{"formula": "Co₄Cu", "sg": "No. 139", "case": "neutral Co vacancy defect (Vac_Co) (next to 12 Co), 25-atom cell", "xc": "DFT (PBEsol)", "density of states within about 0.4 eV of the Fermi level [states/eV per atom]": 1.141, "spin polarisation near the Fermi level [%]": -60.40, "net spin moment of the cell [μB]": 30.32, "largest spin moment on one atom [μB]": 1.692}
{"formula": "BiSb₇", "sg": "No. 160", "xc": "PET-OMAD-S (machine-learned potential)", "formation energy [eV/atom]": 0.00}
{"formula": "TaNb3Ti2C6", "sg": "C2/m", "case": "(110) surface, 8.9 Å film", "xc": "r2SCAN meta-GGA", "surface energy [J/m2]": 2.53}
{"formula": "Co₄Ni₄CuRu₅", "sg": "No. 6", "xc": "DFT (PBEsol)", "density of states within about 0.4 eV of the Fermi level [states/eV per atom]": 1.385, "spin polarisation near the Fermi level [%]": -5.09, "largest spin moment on one atom [μB]": 1.654, "energy of mixing from Co2Ni2Cu3 and Co2Ni2Ru3 in the R3m structure [meV/atom]": 45.71}
{"formula": "(010)-oriented Ge₅S₂Se₂Te surface", "sg": "No. 8", "case": "7.8 Å film", "xc": "HSE06 hybrid DFT", "ionization potential [eV]": 5.16}
{"formula": "Cu2SnCl6", "sg": "R3", "case": "I substituting for Cl (site 2 of 2), 1 in 24", "xc": "DD-r2SCANH", "remark": "doubtful", "calculated widest gap near the Fermi level [eV]": 2.732}
{"formula": "V₂Fe₃Pt₃", "sg": "No. 21", "xc": "SCAN+rVV10", "remark": "doubtful", "density of states within about 0.4 eV of the Fermi level [states/eV per atom]": 0.617, "spin polarisation near the Fermi level [%]": -43.79, "largest spin moment on one atom [μB]": 2.927}
{"formula": "HgB4O7", "sg": "Pmn21", "case": "Si substituting for B (site 2 of 2), 1 in 16", "xc": "optB86b-vdW", "calculated widest gap near the Fermi level [eV]": 3.895, "calculated gap between filled and empty levels [eV]": 0.000}